Calculated properties

formula & space group & theory & Curie temperature [K] & T_ord (mean field) [K] & Curie-Weiss temperature θ_CW [K] & magnon band width [meV] \\
\hline
rhombohedral CaCoSi2 & R-3m & r2SCAN meta-GGA & 356 & 454 & 454 & 384 \\